With r2SCAN+rVV10, we obtain for the reaction MoCl5 → MoCl4* + Cl* on W(110) (clean surface) (simulation cell cross-section 1.13 nm²) (remark: this method missed its lab check on barriers) an ETS relative to the separated reactants of -6.76 eV.
Calculations on the perovskite compound CaTiO₃ ((001) film clamped to the lattice of SrRuO3, space group Pmn21, pseudocubic axes a ≤ b) with DFT-PBEsol (remark: the same calculation in PBEsol on the r2SCAN+rVV10 structure missed its lab check) yield an optical dielectric constant along the a axis of 5.62, an optical dielectric constant along the b axis of 5.62 and a high-frequency dielectric constant along c of 6.00.